{"compound": "cubic niobium(IV) carbide", "method": "WC", "electronic DOS in a window of about ±0.4 eV centered on the Fermi energy [states/eV per atom]": 0.372}
{"compound": "MoC", "space_group": "P63/mmc", "system": "Sb substituting for Mo, 1 in 18", "method": "DFT-PBE", "electronic DOS in a window of about ±0.4 eV centered on the Fermi energy [states/eV per atom]": 0.338}
{"compound": "MgScB4", "space_group": "Pmmm, no. 47", "method": "DFT-PBEsol", "electronic DOS in a window of about ±0.4 eV centered on the Fermi energy [states/eV per atom]": 0.200}
{"compound": "hexagonal close-packed aluminum", "system": "(10-10) face, 12.4 Å thick film", "method": "DFT-PBE", "electronic DOS in a window of about ±0.4 eV centered on the Fermi energy [states/eV per atom]": 0.480}
{"compound": "NbMo2CN2", "space_group": "P3m1, no. 156", "method": "DFT (LDA)", "electronic DOS in a window of about ±0.4 eV centered on the Fermi energy [states/eV per atom]": 0.309}
{"compound": "Zr6CN3", "space_group": "R3, no. 146", "system": "O replacing N (O_N) (site 3 of 3), 1/9 substitution", "method": "DFT-r2SCAN", "electronic DOS in a window of about ±0.4 eV centered on the Fermi energy [states/eV per atom]": 0.486}
{"compound": "Au2In3Sn", "space_group": "R-3m", "system": "Cd substituting for Au (next to 5 In and 3 Sn), 25% Cd", "method": "DFT (LDA)", "electronic DOS in a window of about ±0.4 eV centered on the Fermi energy [states/eV per atom]": 0.361}
{"compound": "HfTi2Nb2C2N3", "space_group": "Imm2, no. 44", "method": "DFT-r2SCAN", "electronic DOS in a window of about ±0.4 eV centered on the Fermi energy [states/eV per atom]": 0.381, "enthalpy of mixing ΔH_mix from the Imm2 end members Ti3Nb2C2N3 and Hf3Nb2C2N3 [meV atom⁻¹]": 19.03}
{"compound": "PdCuSi2Ge2", "space_group": "R3m", "method": "optB86b-vdW", "electronic DOS in a window of about ±0.4 eV centered on the Fermi energy [states/eV per atom]": 0.356}
{"compound": "Fe7Co", "space_group": "Im-3m, no. 229", "method": "DFT-PBE", "electronic DOS in a window of about ±0.4 eV centered on the Fermi energy [states/eV per atom]": 0.858, "spin polarization near the Fermi level [%]": 14.35, "largest local spin magnetic moment μ_spin [Bohr magnetons]": 2.319}
{"compound": "HfSnTe4", "space_group": "Imma, no. 74", "system": "Cl replacing Te (Cl_Te) (next to 2 Hf and 1 Sn), dopant: Cl, 6.25%", "method": "optB86b-vdW", "remark": "doubtful: the k-mesh, or the interpolation on it, may be too coarse", "electronic DOS in a window of about ±0.4 eV centered on the Fermi energy [states/eV per atom]": 0.444}
{"compound": "Sc3Ta3Cd2", "space_group": "P-4m2, no. 115", "method": "DFT-PBE", "electronic DOS in a window of about ±0.4 eV centered on the Fermi energy [states/eV per atom]": 0.915}
{"compound": "TiTaCN", "space_group": "R3m", "method": "DFT-r2SCAN", "electronic DOS in a window of about ±0.4 eV centered on the Fermi energy [states/eV per atom]": 0.318}
{"compound": "SnSi2Ge3", "space_group": "P3m1, no. 156", "system": "neutral Si-on-Sn antisite defect (Si_Sn), periodic cell with 24 atoms", "method": "DFT-PBE", "electronic DOS in a window of about ±0.4 eV centered on the Fermi energy [states/eV per atom]": 0.074}
{"compound": "Si7C", "space_group": "P-43m, no. 215", "system": "neutral Si-on-C antisite defect (Si_C), periodic cell with 32 atoms", "method": "DFT-r2SCAN", "electronic DOS in a window of about ±0.4 eV centered on the Fermi energy [states/eV per atom]": 0.030}
{"compound": "Re2N", "space_group": "P6_3/mmc, no. 194", "method": "DFT-PBE", "electronic DOS in a window of about ±0.4 eV centered on the Fermi energy [states/eV per atom]": 0.379}
{"compound": "Ag11CuSn4", "space_group": "Fmm2, no. 42", "system": "neutral Sn monovacancy (V_Sn) (site 1 of 2), periodic cell with 32 atoms", "method": "DFT-r2SCAN", "electronic DOS in a window of about ±0.4 eV centered on the Fermi energy [states/eV per atom]": 0.264}
{"compound": "AgCuNiSn", "space_group": "Pm", "method": "DFT-r2SCAN", "electronic DOS in a window of about ±0.4 eV centered on the Fermi energy [states/eV per atom]": 0.423}
{"compound": "NbWS2Se2", "space_group": "P3m1, no. 156", "system": "neutral S monovacancy (V_S) (next to 3 W), periodic cell with 24 atoms", "method": "PBE+D3(BJ)", "electronic DOS in a window of about ±0.4 eV centered on the Fermi energy [states/eV per atom]": 0.436}
{"compound": "cubic ReO3", "space_group": "Pm-3m", "system": "Ta substituting for Re, 25% Ta", "method": "DFT-PBEsol", "electronic DOS in a window of about ±0.4 eV centered on the Fermi energy [states/eV per atom]": 0.189}
{"compound": "alpha-gold monoselenide", "space_group": "C2/m, no. 12", "system": "P replacing Se (P_Se) (site 1 of 2), 1/12 substitution", "method": "r2SCAN+D3(BJ)", "electronic DOS in a window of about ±0.4 eV centered on the Fermi energy [states/eV per atom]": 0.197}
{"compound": "hexagonal close-packed nickel", "experiment": "Ni (fcc, Fm-3m): ordered moment 0.6 μB (for Ni, 0 K, neutron diffraction)", "method": "RPBE", "electronic DOS in a window of about ±0.4 eV centered on the Fermi energy [states/eV per atom]": 1.635, "spin polarization near the Fermi level [%]": -72.26, "largest local spin magnetic moment μ_spin [Bohr magnetons]": 0.625}
{"compound": "A15 Ti3Ir", "space_group": "Pm-3n", "method": "DFT-PBE", "electronic DOS in a window of about ±0.4 eV centered on the Fermi energy [states/eV per atom]": 1.331}
{"compound": "SnSi3Ge4", "space_group": "Fmm2", "method": "DFT-PBE", "electronic DOS in a window of about ±0.4 eV centered on the Fermi energy [states/eV per atom]": 0.033, "enthalpy of mixing ΔH_mix from the Pmma end members SnGe and SiGe [meV atom⁻¹]": 22.20}